r²SCAN + spin-orbit coupling run on C₂₁H₂₁NO (No. 1) finished: r2SCAN+SOC band gap = 2.78 eV
r²SCAN + spin-orbit coupling run on C₁₉H₁₂ClN₃O (No. 2) finished: r2SCAN+SOC band gap = 2.16 eV